Relaxed structures from a DFT study of an O vacancy near the interface of amorphous HfO2 on amorphous Al2O3

They can include metastable forms and reference structures, such as a clean host or a free molecule. Learned potentials proposed many of the starting structures, and made any amorphous part.

A periodic cell (Al52Hf40O157, charge -2), relaxed in r2SCAN:
249
Lattice="11 0 0 0 11 0 0 0 23.3476" pbc="T T T"
O 0.771 4.519 0.142
Hf 0.04 6.568 0.2
Hf 4.698 2.238 0.441
O 9.713 3.058 0.529
O 3.756 5.437 0.507
O 7.249 7.292 0.506
Hf 1.39 9.433 0.479
O 2.532 0.196 0.697
Hf 8.207 1.847 0.845
O 1.74 7.448 1.15
Hf 8.078 8.963 1.096
Hf 4.361 9.96 1.089
O 10.124 8.264 1.166
O 4.459 7.792 1.309
O 8.644 0.006 1.506
O 7.446 4.978 1.577
O 1.011 1.936 1.728
O 6.337 9.825 1.798
O 5.055 3.764 1.929
Hf 5.233 5.819 1.942
O 10.148 5.633 2.008
O 4.484 1.239 2.103
Hf 0.089 3.769 2.148
O 1.052 9.718 2.531
O 7.13 1.809 2.682
Hf 2.442 0.738 2.862
Hf 2.8 8.179 2.92
O 1.655 4.414 3.039
O 3.682 10.083 3.053
Hf 10.669 8.265 3.168
O 8.438 9.027 3.18
Hf 8.421 5.261 3.282
O 3.834 6.376 3.32
Hf 7.346 10.88 3.337
O 9.54 3.475 3.522
O 6.592 6.477 3.493
Hf 5.276 2.697 3.663
O 1.158 7.09 3.687
O 3.457 1.942 4.187
O 9.367 6.945 4.207
O 7.086 3.998 4.344
O 8.923 0.544 4.513
O 1.239 0.892 4.483
O 4.488 4.334 4.544
Hf 2.506 5.35 4.546
Hf 7.409 7.946 4.727
O 6.34 9.782 4.739
Hf 8.36 2.51 5.019
O 3.049 8.458 5.025
O 10.732 9.137 4.999
O 6.392 1.609 5.184
Hf 10.73 0.096 5.479
O 1.868 3.623 5.573
Hf 5.64 5.601 5.66
O 7.667 6.115 5.836
O 5.665 7.628 5.816
Hf 4.508 9.318 5.895
O 4.084 0.31 6.082
Hf 2.563 1.718 6.098
O 9.981 5.096 6.132
O 1.225 6.126 6.065
Hf 10.418 7.218 6.102
O 10.243 2.083 6.181
O 8.529 8.617 6.236
O 3.742 5.893 6.479
O 1.357 0.069 6.861
O 8.065 3.177 6.902
O 4.289 2.859 7.004
Hf 0.596 4.189 7.002
Hf 5.59 1.26 7.15
O 0.807 8.258 7.338
O 9.829 10.638 7.423
O 7.659 0.828 7.525
O 6.213 5.014 7.539
Hf 8.356 5.112 7.489
Hf 2.468 7.033 7.591
Hf 7.819 9.839 7.571
O 5.79 10.132 7.659
O 1.557 2.485 7.843
O 3.632 8.741 7.798
O 9.533 6.918 7.885
Hf 9.363 1.814 8.061
O 10.033 3.819 8.423
O 1.51 5.362 8.385
Hf 0.584 9.985 8.365
Hf 4.837 4.042 8.637
O 3.817 0.828 8.666
O 5.958 2.367 8.91
O 10.951 0.855 9.375
O 4.141 5.94 9.362
O 8.271 9.2 9.362
Hf 4.241 9.934 9.359
Hf 2.195 1.694 9.594
O 8.329 5.475 9.562
O 3.146 3.552 9.714
O 2.081 10.353 9.758
O 2.115 7.35 9.885
Hf 9.388 7.338 9.866
O 10.907 8.732 9.932
O 8.813 2.2 9.997
Hf 2.161 5.302 10.277
O 5.854 10.911 10.356
Hf 9.569 4.061 10.501
O 0.758 3.846 10.555
O 5.616 3.966 10.794
Hf 5.627 1.866 10.856
Hf 4.595 7.163 10.879
O 10.502 6.075 11.011
Hf 7.23 9.601 11.076
O 3.74 1.503 11.24
O 3.646 8.933 11.173
Hf 10.164 0.861 11.288
Hf 1.5 8.893 11.302
O 8.355 7.879 11.508
O 1.283 1.477 11.568
O 8.203 0.314 11.771
Al 6.521 4.735 12.044
O 3.199 6.03 11.996
O 6.159 6.493 12.01
O 10.162 2.707 12.111
O 8.252 4.434 12.056
O 10.965 10.136 12.097
Al 0.867 3.2 12.205
Al 2.74 1.223 12.703
O 6.453 2.091 12.706
Al 10.738 6.288 12.765
O 1.099 7.472 12.838
Al 7.484 7.337 12.99
O 6.842 9.101 13.028
O 0.633 4.789 13.1
O 2.127 10.465 13.182
Al 8.104 1.343 13.331
O 2.239 2.924 13.344
O 9.064 6.346 13.567
Al 2.722 6.64 13.623
O 4.233 0.655 13.659
O 9.804 0.726 13.687
O 6.58 4.611 13.841
Al 0.332 10.665 13.854
Al 8.368 4.543 13.961
O 3.54 8.212 13.996
Al 5.611 1.558 14.2
Al 3.56 10.026 14.245
O 8.623 2.81 14.301
O 7.012 0.491 14.538
O 4.367 5.888 14.484
Al 1.524 4.077 14.663
O 6.753 7.284 14.746
Al 6.84 9.731 14.683
O 0.865 1.189 14.869
Al 10.215 2.102 14.906
Al 4.899 7.549 15.023
Al 5.392 4.638 15.121
O 1.946 5.83 15.062
O 10.832 9.624 15.203
O 10.835 3.79 15.323
O 5.184 9.502 15.295
O 5.217 2.839 15.364
O 8.236 9.168 15.615
O 8.423 5.19 15.783
O 3.038 10.761 15.769
Al 8.218 7.281 15.88
Al 2.194 1.314 16.028
O 2.397 3.176 15.977
O 9.995 7.058 16.19
O 9.652 1.196 16.323
Al 10.238 5.147 16.418
Al 9.338 10.398 16.357
Al 0.068 8.436 16.492
O 4.354 7.385 16.694
Al 2.242 6.215 16.806
O 5.877 4.884 16.868
Al 4.372 10.271 16.974
Al 5.506 2.4 17.123
O 1.636 7.89 17.128
O 5.271 0.736 17.194
Al 7.661 4.612 17.323
O 0.713 5.456 17.335
O 7.25 2.814 17.351
O 7.398 7.173 17.487
Al 8.524 1.63 17.578
O 10.372 9.679 17.632
O 8.032 10.949 17.616
O 2.496 1.519 17.732
Al 2.551 3.356 17.774
Al 5.659 7.634 17.823
O 9.573 4.299 17.889
O 3.21 5.161 17.861
O 5.599 9.358 18.048
O 2.997 10.039 18.179
O 4.417 3.151 18.378
Al 4.921 4.97 18.437
Al 2.163 8.62 18.663
Al 6.972 10.195 18.767
O 1.181 3.512 18.939
Al 0.164 5.026 19.026
O 9.162 2.015 19.142
O 7.648 5.094 19.057
Al 2.734 0.478 19.24
O 5.367 6.563 19.157
Al 8.07 6.933 19.255
Al 10.744 10.343 19.251
O 9.807 6.762 19.397
O 7.802 8.83 19.531
O 0.91 0.599 19.553
Al 8.842 3.803 19.586
O 0.718 8.934 19.646
O 1.192 6.224 19.894
O 3.132 7.885 19.892
O 6.782 0.407 20.117
Al 1.044 2.28 20.211
O 5.385 4.41 20.23
O 2.796 1.974 20.261
Al 4.021 3.187 20.384
Al 0.039 7.484 20.397
O 9.547 10.772 20.442
O 10.292 4.216 20.525
O 3.838 10.625 20.498
Al 8.343 1.246 20.579
Al 2.746 6.289 20.755
O 7.88 3.012 20.872
Al 5.78 6.061 20.963
O 7.33 6.95 20.967
O 3.019 4.504 21.103
Al 4.045 8.858 21.108
Al 5.326 0.263 21.278
Al 7.351 8.686 21.251
O 5.12 2.209 21.39
O 5.743 9.347 21.44
Al 6.422 3.447 21.654
O 4.378 6.931 21.685
O 0.514 2.413 21.912
O 10.947 7.964 22.08
Al 9.693 10.637 22.207
O 8.603 1.026 22.348
Al 10.398 3.857 22.357
O 6.433 5.063 22.369
O 1.967 6.343 22.367
O 8.456 9.366 22.456
O 9.435 5.459 22.714
O 3.137 8.925 22.678
Al 2.515 4.553 22.883
O 5.099 0.338 23.043
O 0.247 10.981 22.953
O 2.841 2.786 23.223
Al 1.356 1.509 23.342
O 6.636 2.673 23.305
Al 7.783 5.702 23.329
Al 3.331 7.146 23.341

A periodic cell (Al52Hf40O157, charge -1, net moment 1 μB), relaxed in r2SCAN:
249
Lattice="11 0 0 0 11 0 0 0 23.3476" pbc="T T T"
Al 3.318 7.167 0.005
O 0.767 4.521 0.147
Hf 0.054 6.558 0.252
Hf 1.202 9.51 0.331
O 2.426 0.175 0.52
Hf 4.703 2.301 0.451
O 9.68 3.079 0.505
O 3.766 5.454 0.512
O 7.135 7.262 0.619
Hf 8.174 1.849 0.809
Hf 4.519 9.997 0.967
O 1.758 7.611 1.138
O 10.052 8.226 1.147
Hf 8.069 8.951 1.089
O 4.432 7.83 1.312
O 8.609 10.989 1.458
O 7.481 4.962 1.583
O 1.001 1.944 1.677
O 6.32 9.837 1.786
Hf 5.351 5.817 1.854
O 4.405 1.147 2.01
O 5.061 3.758 1.962
O 10.184 5.631 2.002
Hf 0.074 3.772 2.159
O 0.875 9.863 2.333
O 7.043 1.764 2.589
O 3.428 9.934 2.636
Hf 2.349 0.731 2.766
Hf 2.88 7.989 3.042
O 1.637 4.411 3.058
Hf 10.646 8.356 3.151
O 8.437 9.039 3.161
Hf 8.424 5.251 3.333
O 3.886 6.269 3.294
Hf 7.38 10.906 3.378
O 9.544 3.468 3.528
O 6.594 6.454 3.474
Hf 5.287 2.633 3.678
O 1.154 7.184 3.654
O 3.463 1.856 4.129
O 9.401 6.952 4.165
O 7.09 3.954 4.339
O 1.256 0.846 4.444
O 8.97 0.558 4.471
O 4.509 4.237 4.615
Hf 2.597 5.165 4.622
Hf 7.434 7.925 4.717
O 6.343 9.739 4.688
O 3.171 8.515 4.917
O 10.753 9.159 4.973
O 6.465 1.528 5.12
Hf 8.387 2.5 5.064
Hf 10.764 0.105 5.499
O 1.905 3.519 5.586
Hf 5.69 5.551 5.676
O 7.726 6.044 5.759
O 5.733 7.585 5.838
O 4.176 0.264 6.004
O 1.285 6.067 6.021
Hf 4.594 9.283 5.985
Hf 2.638 1.635 6.132
O 10.028 5.061 6.123
Hf 10.469 7.168 6.083
O 10.26 2.065 6.194
O 8.561 8.59 6.204
O 3.779 5.912 6.43
O 1.396 0.026 6.838
O 8.075 3.154 6.921
O 4.359 2.81 7.001
Hf 0.629 4.136 7.032
Hf 5.62 1.2 7.201
O 0.844 8.209 7.299
O 9.875 10.595 7.415
O 7.705 0.791 7.511
O 6.256 4.996 7.536
Hf 8.402 5.09 7.493
Hf 2.505 7.001 7.625
Hf 7.885 9.8 7.576
O 5.855 10.059 7.635
O 3.59 8.765 7.729
O 1.578 2.428 7.838
O 9.558 6.899 7.856
Hf 9.401 1.778 8.1
O 10.062 3.796 8.423
O 1.525 5.334 8.379
Hf 0.626 9.932 8.373
O 3.818 0.754 8.549
Hf 4.91 3.998 8.701
O 6.005 2.291 8.933
O 10.943 0.795 9.375
O 4.182 5.859 9.353
O 8.291 9.157 9.363
Hf 4.263 9.825 9.433
O 8.356 5.454 9.544
Hf 2.268 1.624 9.572
O 3.185 3.483 9.68
O 2.196 7.344 9.849
O 2.103 10.325 9.758
Hf 9.394 7.316 9.869
O 10.942 8.686 9.915
O 8.834 2.2 10
Hf 2.276 5.277 10.27
O 5.889 10.869 10.284
Hf 9.604 4.068 10.53
O 0.795 3.899 10.576
O 5.67 3.898 10.79
Hf 5.732 1.792 10.891
Hf 4.615 7.24 10.853
O 10.464 6.07 11.046
Hf 7.228 9.551 11.084
O 3.814 1.439 11.202
Hf 10.158 0.853 11.301
Hf 1.508 8.876 11.333
O 3.61 8.965 11.298
O 1.334 1.48 11.532
O 8.362 7.85 11.505
O 8.169 0.361 11.778
O 3.174 6.009 11.996
O 6.18 6.453 12.029
O 10.206 2.698 12.105
O 8.263 4.411 12.071
Al 6.522 4.714 12.065
O 10.979 10.137 12.097
Al 0.91 3.2 12.197
Al 2.781 1.214 12.672
O 6.466 2.109 12.761
Al 10.735 6.274 12.788
O 1.088 7.467 12.847
Al 7.476 7.314 12.988
O 0.623 4.77 13.135
O 6.898 9.097 13.056
O 2.124 10.488 13.22
O 2.27 2.913 13.345
Al 8.109 1.34 13.361
O 4.27 0.633 13.632
O 9.058 6.337 13.594
Al 2.726 6.631 13.615
O 9.814 0.727 13.691
O 6.582 4.575 13.873
Al 0.342 10.679 13.865
Al 8.371 4.54 13.98
O 3.524 8.207 14.03
Al 5.619 1.547 14.221
O 8.648 2.812 14.316
Al 3.571 10.028 14.251
O 4.365 5.862 14.484
O 7.019 0.485 14.581
Al 1.523 4.098 14.668
Al 6.841 9.716 14.702
O 6.737 7.279 14.765
O 0.864 1.21 14.891
Al 10.232 2.116 14.918
Al 4.886 7.524 15.023
Al 5.377 4.607 15.134
O 1.947 5.851 15.072
O 10.828 9.639 15.211
O 5.179 9.499 15.318
O 5.211 2.792 15.426
O 10.847 3.8 15.373
O 8.229 9.164 15.649
O 8.429 5.193 15.81
O 3.091 10.837 15.773
Al 8.21 7.281 15.882
Al 2.2 1.362 16.025
O 2.415 3.212 15.98
O 9.986 7.069 16.213
O 9.664 1.209 16.333
Al 10.259 5.179 16.44
Al 9.331 10.412 16.355
Al 0.059 8.448 16.495
O 4.29 7.331 16.69
Al 2.298 6.268 16.804
O 5.85 4.893 16.886
Al 4.351 10.303 16.994
O 1.627 7.926 17.148
Al 5.518 2.387 17.185
Al 7.632 4.671 17.337
O 5.326 0.71 17.387
O 7.257 2.853 17.379
O 0.744 5.505 17.354
O 7.361 7.16 17.485
Al 8.53 1.659 17.569
O 10.356 9.688 17.635
O 8.023 10.984 17.611
O 2.498 1.561 17.738
Al 2.539 3.399 17.773
Al 5.614 7.614 17.805
O 3.199 5.177 17.906
O 9.607 4.389 17.952
O 5.518 9.327 18.027
O 2.958 10.077 18.189
O 4.416 3.165 18.422
Al 4.909 4.982 18.458
Al 2.12 8.664 18.679
Al 6.849 10.28 18.679
O 1.176 3.541 18.949
Al 0.172 5.045 19.024
O 9.152 2.06 19.14
O 7.627 5.136 19.077
Al 2.696 0.515 19.238
O 5.326 6.586 19.175
Al 10.698 10.377 19.236
Al 8.013 6.995 19.264
O 0.864 0.637 19.542
O 9.73 6.909 19.51
O 7.646 8.888 19.492
Al 8.832 3.852 19.591
O 0.693 8.997 19.682
O 3.073 7.926 19.932
O 1.124 6.264 19.953
O 6.711 0.445 20.09
Al 1.007 2.305 20.199
O 2.759 1.993 20.287
O 5.363 4.446 20.271
Al 3.985 3.215 20.383
O 9.46 10.788 20.396
Al 8.275 1.288 20.531
O 10.28 4.241 20.549
Al 0.013 7.564 20.461
O 3.795 10.655 20.523
Al 2.7 6.317 20.767
O 7.845 3.053 20.858
Al 5.74 6.104 20.98
O 7.272 7.005 20.992
O 2.989 4.538 21.109
Al 3.992 8.901 21.131
Al 7.258 8.744 21.203
Al 5.291 0.328 21.254
O 5.081 2.253 21.409
O 5.672 9.392 21.541
Al 6.393 3.502 21.643
O 4.336 6.977 21.708
O 0.493 2.423 21.909
Al 9.545 10.642 22.146
O 0.075 8.098 22.169
O 8.478 1.026 22.306
Al 10.389 3.882 22.355
O 6.411 5.115 22.403
O 1.949 6.356 22.411
O 8.394 9.321 22.434
O 9.451 5.549 22.718
O 3.127 8.979 22.763
Al 2.514 4.575 22.889
O 0.084 10.968 22.886
O 5.175 0.411 23.032
O 2.84 2.813 23.226
Al 1.361 1.565 23.285
O 6.627 2.74 23.295
Al 7.788 5.734 23.339

A periodic cell (Al52Hf40O157, charge +1, net moment 1 μB), relaxed in r2SCAN:
249
Lattice="11 0 0 0 11 0 0 0 23.3476" pbc="T T T"
Al 3.314 7.165 0.016
O 0.76 4.519 0.148
Hf 0.054 6.556 0.239
Hf 1.2 9.504 0.339
Hf 4.7 2.299 0.439
O 2.426 0.17 0.541
O 9.678 3.08 0.509
O 3.76 5.458 0.532
O 7.12 7.265 0.622
Hf 8.178 1.845 0.809
Hf 4.521 9.993 0.971
Hf 8.073 8.944 1.094
O 1.748 7.608 1.169
O 10.059 8.232 1.154
O 4.426 7.832 1.327
O 8.598 10.984 1.486
O 7.484 4.979 1.576
O 0.994 1.937 1.681
Hf 5.363 5.826 1.841
O 6.318 9.826 1.81
O 4.409 1.163 2.017
O 5.07 3.765 1.957
O 10.196 5.649 2.017
Hf 0.079 3.771 2.142
O 0.893 9.85 2.361
O 7.071 1.77 2.632
O 3.448 9.939 2.658
Hf 2.348 0.721 2.757
O 1.653 4.404 3.039
Hf 2.895 7.999 3.057
Hf 10.67 8.319 3.146
O 8.446 9.028 3.175
Hf 8.436 5.259 3.311
O 3.909 6.286 3.323
Hf 7.389 10.893 3.365
O 9.545 3.475 3.523
O 6.603 6.458 3.494
Hf 5.278 2.636 3.654
O 1.187 7.164 3.704
O 3.47 1.828 4.144
O 9.413 6.952 4.19
O 7.089 3.976 4.344
O 8.957 0.558 4.502
O 1.247 0.852 4.45
O 4.497 4.227 4.613
Hf 2.591 5.171 4.591
Hf 7.454 7.924 4.732
O 6.36 9.756 4.746
Hf 8.386 2.516 5.042
O 3.192 8.531 4.955
O 10.768 9.147 4.98
O 6.439 1.571 5.157
Hf 10.756 0.096 5.485
O 1.89 3.521 5.567
Hf 5.7 5.547 5.647
O 7.724 6.059 5.787
O 5.741 7.584 5.863
O 1.299 6.051 6.05
Hf 4.627 9.278 5.997
O 4.164 0.263 6.081
Hf 2.608 1.633 6.093
O 10.024 5.072 6.119
Hf 10.501 7.178 6.085
O 10.278 2.08 6.195
O 8.576 8.597 6.226
O 3.791 5.883 6.451
O 1.397 0.024 6.841
O 8.078 3.163 6.915
O 4.338 2.824 7.012
Hf 0.611 4.131 6.999
Hf 5.647 1.252 7.143
O 0.897 8.209 7.325
O 9.875 10.608 7.443
O 7.709 0.807 7.503
O 6.246 4.997 7.539
Hf 8.399 5.103 7.488
Hf 2.534 6.949 7.636
Hf 7.887 9.819 7.57
O 5.841 10.107 7.712
O 1.584 2.445 7.828
O 3.68 8.69 7.835
O 9.591 6.908 7.868
Hf 9.401 1.796 8.077
O 10.044 3.805 8.421
O 1.475 5.345 8.405
Hf 0.628 9.935 8.362
O 3.805 0.812 8.639
Hf 4.875 4.008 8.653
O 5.986 2.308 8.933
O 4.11 5.918 9.298
Hf 4.219 9.983 9.348
O 0.001 0.84 9.374
O 8.247 9.14 9.362
Hf 2.177 1.702 9.608
O 8.354 5.481 9.551
O 3.15 3.546 9.701
O 2.107 10.333 9.759
Hf 9.419 7.314 9.863
O 10.953 8.703 9.935
O 8.854 2.164 10.01
O 2.197 7.321 9.97
Hf 2.107 5.242 10.291
O 5.855 10.817 10.414
O 0.764 3.748 10.536
Hf 9.568 4.044 10.515
O 5.609 3.934 10.79
Hf 5.638 1.831 10.877
Hf 4.468 7.091 10.889
O 10.554 6.03 10.989
O 3.745 8.945 11.149
O 3.744 1.473 11.217
Hf 7.344 9.663 11.151
Hf 10.223 0.876 11.299
Hf 1.521 8.911 11.348
O 8.398 7.883 11.521
O 1.295 1.454 11.592
O 8.252 0.305 11.778
O 8.241 4.42 12.034
Al 6.513 4.743 12.03
O 3.224 5.954 12.007
O 6.15 6.509 11.95
O 10.174 2.718 12.135
O 10.973 10.125 12.1
Al 0.885 3.182 12.231
Al 2.766 1.213 12.714
O 6.481 2.065 12.704
Al 10.758 6.273 12.758
O 1.125 7.457 12.818
Al 7.486 7.316 12.98
O 6.842 9.096 13.019
O 0.695 4.792 13.072
O 2.143 10.442 13.171
O 2.269 2.913 13.347
Al 8.129 1.355 13.363
O 9.082 6.313 13.54
O 4.258 0.64 13.643
Al 2.739 6.614 13.64
O 9.823 0.737 13.682
O 6.576 4.618 13.824
Al 0.342 10.669 13.872
Al 8.366 4.548 13.968
O 3.553 8.2 13.961
Al 5.626 1.547 14.208
O 8.633 2.821 14.312
Al 3.58 10.016 14.251
O 7.028 0.479 14.541
O 4.368 5.879 14.467
Al 1.546 4.088 14.675
O 6.756 7.285 14.729
Al 6.834 9.719 14.69
O 0.879 1.2 14.865
Al 10.233 2.12 14.917
Al 4.897 7.54 15.015
Al 5.39 4.628 15.117
O 1.948 5.843 15.076
O 10.829 9.63 15.204
O 10.847 3.816 15.318
O 5.174 9.493 15.287
O 5.227 2.828 15.368
O 8.229 9.169 15.62
O 8.418 5.203 15.784
O 3.048 10.786 15.763
Al 8.207 7.292 15.894
Al 2.197 1.335 16.036
O 2.413 3.192 15.983
O 9.983 7.071 16.194
O 9.659 1.208 16.323
Al 10.248 5.179 16.425
Al 9.327 10.409 16.355
Al 0.059 8.446 16.5
O 4.316 7.356 16.678
Al 2.27 6.255 16.819
O 5.854 4.894 16.869
Al 4.34 10.305 16.991
Al 5.507 2.415 17.141
O 1.628 7.92 17.149
O 5.283 0.744 17.243
Al 7.642 4.654 17.324
O 0.723 5.499 17.35
O 7.251 2.847 17.35
O 7.362 7.176 17.485
Al 8.517 1.653 17.562
O 10.352 9.687 17.631
O 8.017 10.973 17.605
O 2.485 1.545 17.743
Al 2.543 3.385 17.78
Al 5.619 7.637 17.816
O 9.581 4.368 17.919
O 3.198 5.178 17.896
O 5.539 9.359 18.025
O 2.967 10.073 18.199
O 4.414 3.167 18.406
Al 4.912 4.987 18.45
Al 2.123 8.66 18.684
Al 6.898 10.242 18.711
O 1.17 3.544 18.945
Al 0.16 5.049 19.029
O 9.134 2.053 19.134
O 7.62 5.125 19.064
O 5.33 6.592 19.175
Al 10.699 10.376 19.235
Al 2.692 0.509 19.25
Al 8.015 6.967 19.272
O 9.739 6.87 19.498
O 7.665 8.854 19.519
O 0.862 0.633 19.555
Al 8.822 3.84 19.583
O 0.686 8.988 19.674
O 3.072 7.924 19.94
O 1.129 6.258 19.956
O 6.712 0.436 20.087
Al 1.006 2.308 20.198
O 2.76 1.998 20.283
O 5.365 4.443 20.265
Al 3.987 3.217 20.386
O 9.455 10.782 20.393
Al 8.274 1.285 20.537
O 10.272 4.235 20.539
Al 0.012 7.556 20.453
O 3.792 10.652 20.537
Al 2.699 6.316 20.776
O 7.851 3.051 20.871
Al 5.727 6.097 20.985
O 7.279 6.975 21.013
O 2.995 4.539 21.122
Al 3.989 8.898 21.14
Al 7.259 8.715 21.229
Al 5.294 0.319 21.257
O 5.08 2.251 21.419
O 5.675 9.383 21.547
Al 6.393 3.498 21.647
O 4.332 6.977 21.719
O 0.487 2.421 21.909
Al 9.552 10.631 22.139
O 0.072 8.096 22.166
O 8.482 1.014 22.315
Al 10.381 3.877 22.346
O 6.384 5.105 22.42
O 1.945 6.358 22.423
O 8.399 9.312 22.447
O 9.448 5.548 22.72
O 3.121 8.976 22.778
Al 2.514 4.572 22.897
O 0.086 10.963 22.896
O 5.178 0.405 23.039
O 2.833 2.809 23.233
Al 1.355 1.56 23.284
O 6.631 2.734 23.306
Al 7.778 5.743 23.317

A periodic cell (Al52Hf40O157, charge +2), relaxed in r2SCAN:
249
Lattice="11 0 0 0 11 0 0 0 23.3476" pbc="T T T"
Al 3.303 7.144 0.05
O 0.737 4.486 0.155
Hf 0.045 6.522 0.261
Hf 1.183 9.463 0.328
Hf 4.673 2.232 0.438
O 9.652 3.063 0.513
O 2.421 0.123 0.587
O 3.752 5.428 0.553
O 7.092 7.23 0.643
Hf 8.152 1.822 0.804
Hf 8.045 8.916 1.065
Hf 4.475 9.971 1.05
O 1.752 7.594 1.22
O 10.029 8.196 1.152
O 4.393 7.808 1.386
O 8.578 10.96 1.483
O 7.468 4.951 1.596
O 0.949 1.884 1.687
Hf 5.363 5.762 1.827
O 6.302 9.799 1.799
O 4.398 1.073 2.036
O 5.049 3.697 1.959
O 10.171 5.591 2.028
Hf 0.029 3.71 2.122
O 0.847 9.883 2.34
O 7.059 1.74 2.64
Hf 2.301 0.667 2.77
O 3.431 9.864 2.835
O 1.663 4.345 2.952
Hf 2.876 7.919 3.138
Hf 10.63 8.387 3.131
O 8.432 9.013 3.161
Hf 8.454 5.246 3.329
O 3.905 6.219 3.347
Hf 7.382 10.861 3.345
O 9.53 3.449 3.548
O 6.582 6.417 3.51
Hf 5.267 2.546 3.648
O 1.12 7.216 3.694
O 3.42 1.817 4.126
O 9.419 6.967 4.168
O 7.073 3.948 4.355
O 8.936 0.516 4.506
O 1.235 0.787 4.476
Hf 2.611 4.969 4.504
O 4.523 4.159 4.571
Hf 7.465 7.912 4.721
O 6.295 9.694 4.663
O 10.746 9.146 4.997
Hf 8.366 2.477 5.056
O 6.428 1.53 5.192
O 3.179 8.152 5.259
Hf 10.72 0.085 5.513
Hf 5.8 5.496 5.517
O 1.797 3.451 5.557
O 7.81 6.01 5.702
O 1.391 6.011 5.917
O 5.751 7.512 5.867
Hf 4.681 9.275 5.988
O 4.133 0.207 6.061
Hf 2.58 1.589 6.083
Hf 10.522 7.203 6.066
O 10.252 2.036 6.185
O 10.114 5.12 6.17
O 8.536 8.632 6.216
O 3.906 5.514 6.605
O 1.407 0.003 6.888
O 4.265 2.751 6.86
O 8.135 3.182 6.912
Hf 0.686 4.204 7.067
Hf 5.613 1.221 7.208
Hf 2.676 7.031 7.218
O 0.922 8.202 7.289
O 9.907 10.602 7.447
O 6.34 5.03 7.471
Hf 8.452 5.124 7.49
O 7.701 0.818 7.599
Hf 7.944 9.827 7.634
O 5.877 10.062 7.638
O 3.687 8.708 7.845
O 1.593 2.466 7.856
O 9.58 6.989 7.856
Hf 9.425 1.814 8.082
Hf 4.713 4.169 8.26
O 10.096 3.84 8.428
O 1.519 5.61 8.402
Hf 0.668 9.918 8.391
O 3.891 0.793 8.665
O 5.896 2.542 8.804
O 3.955 6.081 9.242
O 10.984 0.811 9.395
O 8.493 9.279 9.427
Hf 4.285 9.915 9.414
O 8.393 5.535 9.546
Hf 2.155 1.636 9.633
O 3.256 3.533 9.589
O 2.125 10.421 9.786
Hf 9.477 7.33 9.886
O 8.86 2.214 10.001
O 0.257 8.491 9.986
O 5.818 8.496 10.055
Hf 2.233 5.114 10.199
O 5.831 0.011 10.423
O 0.885 3.68 10.501
Hf 9.553 4.086 10.533
Hf 5.485 2.054 10.751
O 5.508 4.125 10.86
Hf 4.707 7.03 10.854
O 3.441 8.646 10.941
O 10.569 5.988 10.998
Hf 7.266 9.676 11.088
O 3.637 1.57 11.23
Hf 10.143 0.935 11.313
O 8.442 7.915 11.512
O 1.235 1.43 11.647
Hf 1.454 9.052 11.569
O 8.224 0.335 11.776
O 3.096 6.063 11.837
O 8.238 4.432 12.049
O 10.178 2.793 12.117
Al 6.514 4.723 12.119
O 6.234 6.496 12.063
O 10.876 10.162 12.134
Al 0.896 3.197 12.235
O 6.392 2.126 12.615
Al 2.717 1.246 12.743
Al 10.752 6.262 12.764
O 1.074 7.492 12.837
Al 7.546 7.358 12.991
O 6.847 9.118 12.991
O 0.713 4.806 13.075
O 2.091 10.436 13.194
Al 8.056 1.386 13.32
O 2.262 2.933 13.368
O 4.201 0.636 13.619
O 9.094 6.322 13.551
Al 2.73 6.61 13.577
O 9.783 0.801 13.667
O 6.581 4.596 13.894
O 3.546 8.213 13.894
Al 0.26 10.732 13.91
Al 8.367 4.57 14.012
Al 5.564 1.59 14.128
O 8.587 2.833 14.298
Al 3.567 10.023 14.274
O 4.356 5.874 14.363
O 6.955 0.518 14.486
Al 1.517 4.115 14.689
O 6.755 7.308 14.725
Al 6.803 9.752 14.66
O 0.843 1.226 14.873
Al 10.178 2.155 14.919
Al 4.891 7.539 14.963
Al 5.338 4.622 15.117
O 1.956 5.867 15.059
O 10.787 9.655 15.214
O 10.802 3.851 15.307
O 5.144 9.499 15.262
O 5.16 2.812 15.36
O 8.187 9.205 15.615
O 8.409 5.22 15.804
O 3.025 10.807 15.772
Al 8.178 7.327 15.91
O 2.366 3.205 15.997
Al 2.159 1.352 16.051
O 9.954 7.101 16.21
O 9.618 1.223 16.318
Al 10.222 5.207 16.444
Al 9.288 10.423 16.374
Al 0.039 8.468 16.509
O 4.288 7.322 16.622
Al 2.269 6.274 16.809
O 5.81 4.899 16.861
Al 4.303 10.314 17.011
Al 5.473 2.401 17.135
O 1.609 7.935 17.155
O 5.274 0.727 17.314
O 7.215 2.857 17.33
Al 7.599 4.665 17.319
O 0.713 5.514 17.346
O 7.325 7.167 17.484
Al 8.475 1.662 17.561
O 10.326 9.701 17.637
O 7.982 10.982 17.609
O 2.469 1.55 17.753
Al 2.52 3.394 17.79
Al 5.573 7.61 17.793
O 9.575 4.385 17.94
O 3.175 5.181 17.898
O 5.494 9.331 18.005
O 2.933 10.07 18.212
O 4.392 3.165 18.412
Al 4.884 4.975 18.456
Al 2.092 8.656 18.706
Al 6.837 10.249 18.693
O 1.153 3.545 18.955
Al 0.139 5.044 19.027
O 9.088 2.058 19.133
O 7.584 5.119 19.061
O 5.291 6.582 19.172
Al 10.673 10.377 19.241
Al 2.664 0.506 19.263
Al 7.982 6.97 19.267
O 9.703 6.875 19.518
O 7.631 8.86 19.496
O 0.834 0.635 19.557
Al 8.793 3.842 19.589
O 0.651 8.985 19.69
O 1.094 6.243 19.986
O 3.034 7.911 19.965
O 6.677 0.428 20.096
Al 0.981 2.308 20.205
O 2.735 1.99 20.296
O 5.34 4.43 20.286
Al 3.964 3.204 20.402
O 9.428 10.785 20.394
Al 8.239 1.279 20.535
O 10.249 4.217 20.547
Al 10.983 7.549 20.47
O 3.749 10.636 20.559
Al 2.667 6.3 20.803
O 7.827 3.048 20.89
Al 5.703 6.09 20.992
O 7.248 6.974 21.007
O 2.969 4.521 21.148
Al 7.238 8.717 21.202
Al 3.964 8.88 21.159
Al 5.263 0.284 21.269
O 5.046 2.231 21.452
O 5.653 9.365 21.526
Al 6.363 3.486 21.663
O 4.307 6.959 21.74
O 0.465 2.399 21.92
Al 9.54 10.627 22.135
O 0.082 8.079 22.192
O 8.461 1 22.32
Al 10.364 3.856 22.342
O 6.366 5.095 22.44
O 8.387 9.296 22.433
O 1.929 6.334 22.466
O 9.438 5.536 22.735
O 3.112 8.953 22.812
Al 2.496 4.539 22.92
O 0.087 10.945 22.886
O 5.137 0.341 23.058
Al 1.328 1.516 23.289
O 6.598 2.705 23.319
O 2.806 2.768 23.259
Al 7.768 5.716 23.333
